Crystal, System, Functional, Remark, Result
substitutional Ru on the Ni sublattice at the Σ7 (321)/[-111] STGB in CsCl-type NiAl, areal solute density 1/0.92 nm⁻², PBEsol, not checked against measurements, segregation energy from a substitutional site in bulk NiAl (negative if bound) (most stable site) -0.13 eV
amorphous phase of In-Ga-Zn-O with 1:1:4 cation stoichiometry, "Zn atom (bonded to 4 O; 3.19 Å from the defect) at an O vacancy with one H 2.9 Å away (charge -1; as H on metal; the missing O was bonded to 4 Zn; the metals nearest to the vacant site are Zn at 1.1 Å, Zn at 1.6 Å, Zn at 2.2 Å, Zn at 3.2 Å and Zn at 3.3 Å)", r2SCAN, "not checked against measurements; a learned potential made the glass; metals trap two of the electrons, and in HSE06 such forms are almost never as stable as charge +1; includes a lasting rearrangement of the glass; without the cell's charged background, about 0.2 eV higher per unit of positive charge; with the core hole its sign may differ", initial-state Zn 1s binding-energy shift (relative to its element's mean in the defect-free film) -0.07 eV; initial-state Zn 1s binding-energy shift (relative to the same atom without the defect) 0.16 eV
α-cristobalite SiO2(101) with 4.9 single silanols per nm², "C atom (in C4H11N2Sb; bonded to 2 H and N) of the adsorbed product of the step O-Sb(NMe2)2* + H → O-Sb(NMe2)(NMeCH2)* + H2 (earlier: Sb(NMe2)3 binds at O-H and loses NMe2 as HNMe2), coverage 0.61 per nm²", r2SCAN ΔSCF on r2SCAN+rVV10 geometries, "not checked against measurements; the product may have lower forms; less sure, as electrons probably drifted into a level that the hole pulls down; about the mean of a spin-split line", core-level C 1s binding-energy shift (relative to C bonded to 3 H and N in gaseous Sb(NMe2)3) -0.72 eV; final-state (screening) part of the C 1s shift (relative to C bonded to 3 H and N in gaseous Sb(NMe2)3) -1.40 eV
anatase (O2Ti), "Sc replacing Ti (Sc(Ti)), defect charge 0, electron spin 1/2, point symmetry close to C_2v", PBEsol on HSE06 geometries, "a lower, rearranged state exists", net spin on all the O atoms 1.06 electrons; net spin on all the Sc atoms 0.00 electrons; net spin on all the Ti atoms -0.06 electrons
Si dangling bond bonded to three C atoms near the interface between nitrided SiO2 and the polar faces of 4H-SiC, "0.7 Å into the 4H-SiC from interface 1, the Si face, (0001), of 4H-SiC against nitrided SiO2, total charge 0, reaction: Si• + H2S → Si-SH + H", r2SCAN, "one path at one site in one model; the bonds that change differ from those named; the end was held apart, and is no minimum; a doubtful saddle; no saddle lies above both ends; only H's modes are counted; not checked against measurements", zero-point correction to the forward barrier (with hydrogen) -0.134 eV; zero-point correction to the forward barrier (with deuterium) -0.095 eV; zero-point correction to the reverse barrier (with hydrogen) 0.000 eV; zero-point correction to the reverse barrier (with deuterium) 0.000 eV; zero-point correction to the reaction energy (with hydrogen) -0.134 eV; zero-point correction to the reaction energy (with deuterium) -0.095 eV
bare Ru(0001) surface, "one impact of a neutral 5 eV Cl atom, θi = 0° from the normal, aim point 0.1 Å off the topmost Ru, impact parameter b = 0.10 Å (top Ru) and 1.48 Å (Ru, 2.0 Å deep), T_slab = 0 K, at peak projectile force F_max", r2SCAN, "not checked against measurements; one trajectory, not a mean", potential energy (relative to the slab at rest and the projectile far away) 3.16 eV
bare Rh(111) surface, "reaction MoCl4* → MoCl3* + Cl* (further dissociation; following MoCl5 → MoCl4* + Cl*; the grafted Mo is bonded to three Rh of the surface), 0.99 nm² supercell", r2SCAN+rVV10, not checked against measurements; r2SCAN+rVV10's magnetism here may be an artefact, "reaction energy 0.26 eV; reaction energy (to the product, at the best site found) -0.09 eV"
"aminated monoclinic HfO2(001), with 3.8 bridging NH2 and 3.8 bridging OH per nm², then modified (NH2 replaced by Cl: 3.8 per nm²)", "recoil ejection of HfCl from the surface, kick along the outward normal to the group HfCl as a whole with ligands that it shared with its neighbours, which has 5 Hf-O and 1 Cl-Hf bonds to the surface and whose Hf lies 2.26 Å below the highest atom, 1.06 nm² cell at 0 K, one trajectory after a recoil of 14.53 eV, the departing fragment being the kicked atoms with any ligands that hung on them, less any that have broken away", r2SCAN molecular dynamics, "may be off, as the trajectory didn't conserve energy well", kinetic energy of the departing fragment along the normal (at 173.23 fs) 1.15 eV; kinetic energy of the departing fragment along the normal (at 228.42 fs) 0.87 eV; kinetic energy of the departing fragment along the normal (at 277.06 fs) 1.32 eV; kinetic energy of the departing fragment along the normal (at 323.53 fs) 1.33 eV
the gas-phase protolysis Pt(CH3)Cp(OH)2 + H2O → PtCp(OH)3 + CH4, -, ωB97M-V//ωB97X-D3(BJ), -, Eckart tunneling factor at the highest transition state (100 °C) 3.6; Eckart tunneling factor at the highest transition state (200 °C) 2.1; Eckart tunneling factor at the highest transition state (300 °C) 1.6; Eckart tunneling factor at the highest transition state (400 °C) 1.4
S2W, "sulfur recoil atom, 2H polytype, bonded to 3 W, 150-atom supercell at 0 K, r2SCAN+rVV10 lattice, recoil along [0.7 0.3 -1 0.48], 31° off a bond direction, passing 0.8 Å from the S atom 4.4 Å ahead, single trajectory at 56.3 eV recoil", r2SCAN molecular dynamics, -, "number of vacant S sites left 1; number of vacant W sites left 0.00; number of atoms left out of place (interstitial, shifted or on another element's site) 1; number of atoms that took a like atom's site 3; final distance of the struck atom from its site 6.7 Å"
one V atom on free-standing monolayer 1H-MoS2 with Nb in place of one Mo, -, r2SCAN+rVV10, this method missed its lab check, "binding energy (at its deepest site, against the free atom, positive if bound) 3.79 eV; energy relative to the free atom (at the transition state for passing through) 0.00 eV; energy relative to bulk V (at its deepest site) 1.12 eV; energy relative to bulk V (at the transition state for passing through) 4.91 eV; energy relative to an adatom on the pristine sheet (at its deepest site) -1.35 eV; energy relative to an adatom on the pristine sheet (at the transition state for passing through) 2.44 eV"
amorphous In-Ga-Zn oxide (In:Ga:Zn = 5:1:6), "O atom (bonded to 1 In, 1 Ga and 2 Zn at 1.86 to 2.24 Å), defect-free, quenched sample 5", r2SCAN with semicore states, such values missed their lab check; a learned potential made the glass, quadrupole coupling C_Q of ¹⁷O -3.90 MHz